First-principles data

ordered In₀.₂₅Al₀.₇₅P₀.₅Sb₀.₅ (space group Pmm2, No. 25) by GGA-PBE => bulk modulus 58 GPa
PbZnSSe (space group P3m1, No. 156) by MACE-MPA-0+D3(BJ) (machine-learned potential) => bulk modulus 20 GPa